Hf$_6$Fe$_5$Rh (C2/m) by PBEsol => density of electronic states g(E) within roughly 0.4 eV on either side of the Fermi level 0.656 states/eV per atom, electron spin polarization in an energy window around E$_F$ 22.32 %, max. atomic spin moment m$_s$ 0.335 μ_B
BaPdAg$_2$Ga$_4$ (R-3m) by optB88-vdW => density of electronic states g(E) within roughly 0.4 eV on either side of the Fermi level 0.408 states/eV per atom